At the r²SCAN level, SrThPt4 (F-43m) shows a formation energy per atom of -1.03 eV per atom.

At the r²SCAN level, ZrAuGa (F-43m) shows a formation energy per atom of -0.65 eV per atom.

According to r2SCAN+rVV10, rhombohedral Mo2TaBiO11 (R3, #146) has a formation energy per atom of -1.99 eV per atom.

According to r²SCAN, monoclinic Sn5InPt3 (C2/c, #15) has a formation energy per atom of -0.49 eV per atom.

At the r²SCAN level, YNi3P3 (I4/mmm) shows a formation energy per atom of -0.86 eV per atom.

According to r2SCAN+rVV10, trigonal La2BaGeS2 (P-3m1, #164) has a formation energy per atom of -1.95 eV per atom.

At the r²SCAN level, hexagonal RuZn6Mg47N36 (P-6, #174) shows a formation energy per atom of -0.76 eV per atom.

According to r2SCAN+rVV10, rhombohedral GaMgSbTe (R3m, #160) has a formation energy per atom of -0.53 eV per atom.